{"formula": "Al₃GaZn₂O₈", "sg": "R-3m", "xc": "r2SCAN meta-GGA", "formation energy [eV/atom]": -2.67}
{"formula": "Ag₂CaO₄", "sg": "I4₁/a", "xc": "BEEF-vdW", "formation energy [eV/atom]": -1.01}
{"formula": "HgCd5S4Te2", "sg": "R3", "xc": "r2SCAN meta-GGA", "formation energy [eV/atom]": -0.60}
{"formula": "NbPt2Cu", "sg": "P4/mmm", "xc": "HSE06 hybrid DFT", "formation energy [eV/atom]": -0.36}
{"formula": "In8SnPb", "sg": "C2/m", "xc": "DFT (PBEsol)", "formation energy [eV/atom]": 0.00}
{"formula": "Ba₄S₃O", "sg": "C2/m", "xc": "r2SCAN meta-GGA", "formation energy [eV/atom]": -2.38}
{"formula": "GaAlY₄Si₄", "sg": "C2/m", "xc": "PET-OMAD-S (machine-learned potential)", "formation energy [eV/atom]": -0.79}
{"formula": "Sc₂O₂S", "sg": "P-3m1", "expt.": "Sc2O2S (hexagonal, P63/mmc): formation enthalpy = -1828 kJ/mol (298 K)", "xc": "SevenNet-0 (machine-learned potential)", "formation energy [eV/atom]": -3.08}
{"formula": "Sc₄CdP₄S", "sg": "R3m", "xc": "DFT (PBEsol)", "formation energy [eV/atom]": -0.88}
{"formula": "BiSrS₂Cl", "sg": "C2/m", "xc": "WC", "remark": "doubtful: it includes the strain energy of another functional's geometry", "formation energy [eV/atom]": -1.35}
{"formula": "K3RbPd2O4", "sg": "Cm", "xc": "r2SCAN+D3(BJ)", "remark": "doubtful: it includes the strain energy of another functional's geometry", "formation energy [eV/atom]": -1.21}
{"formula": "Cd₄MgS₂Te₃", "sg": "R3m", "xc": "DFT-LDA", "formation energy [eV/atom]": -0.55}